{"compound": "InGaZnO4 in a low-density amorphous state at 5.53 g/cm³", "system": "Ga atom (neighbours O at 1.86, 1.94, 2.02 and 2.07 Å; H at 1.61 Å; nearest metal Ga at 2.76 Å; 1.61 Å from the defect) at interstitial H (charge -1; as H on metal; nearest metals Ga at 1.6 Å, Zn at 1.7 Å, Ga at 3.1 Å, Ga at 3.1 Å and Ga at 3.1 Å)", "method": "HSE06 on r²SCAN geometries", "remark": "such values missed their lab check; a learned potential made the glass; usually not the lowest form at this charge", "⁷¹Ga quadrupole coupling constant (C_Q) [MHz]": -18.1, "EFG tensor asymmetry": 0.69}